| compound | case | theory | remark | result |
|---|---|---|---|---|
| Pd_6 on O-terminated TiN(111), O filling every site of the next N layer | most stable horizontal arrangement | r2SCAN+rVV10 | an idealized termination | closest Pd···Pd contact within the cluster 2.59 Å; shortest distance to a surface O atom 2.09 Å; sum of the Bader charges of the cluster atoms 1.22 e; cluster net spin magnetic moment from Hirshfeld analysis 3.0 μ_B; cluster–support adhesion energy, E_adh (gas-phase cluster fixed in the adsorbed geometry as reference, positive for binding) 4.37 eV |
| adsorbed palladium cluster of 4 atoms on clean ZrN(100) | most stable horizontal arrangement | r2SCAN+rVV10 | the flat form isn't level | closest Pd···Pd contact within the cluster 2.62 Å; shortest distance to a surface N atom 2.05 Å; sum of the Bader charges of the cluster atoms -1.62 e; cluster net spin magnetic moment from Hirshfeld analysis 0.0 μ_B; cluster–support adhesion energy, E_adh (gas-phase cluster fixed in the adsorbed geometry as reference, positive for binding) 9.11 eV |